Computed values

HISS predicts that Zn3Au5 in P4/mmm, No. 123 (at 20 GPa) has a density of states within about 0.2 eV of the Fermi level of 0.165 states/eV per atom.
r2SCAN+D3(BJ) gives AlBr2I in C2/m, No. 12 an electron effective mass of 0.98 electron masses.
vdW-DF2 gives RuAg in Pm-3m, No. 221 a density of states within about 0.2 eV of the Fermi level of 2.041 states/eV per atom, a mean Fermi velocity of 2.844 10⁵ m/s and an energy relative to the P4/mmm structure of 242.1 meV/atom.
DFT-PBEsol gives CdHfO3 in R-3 (on the lattice of ZnHfO3) (remark: doubtful) a hole mass (harmonic mean over directions) of 1.279 m_e.
SOGGA11 predicts that Ga4NPAs2 in C2 has a volume of 19 Å³ per atom.
GW (G0W0@HSE06) gives InBrI2 in P-1, No. 2 (at 4 GPa) a computed band gap of 2.4 eV.
DFT-r2SCAN predicts that tetrarooseveltite (bismuth orthoarsenate) has a formation energy of -1.5 eV per atom. Measurements on BiAsO4 (phase not stated) find a formation enthalpy of -795.21 kJ/mol (298.15 K).
r2SCAN+SOC predicts that La2ZrO2 in I4/mmm has a computed band gap of 0.0 eV.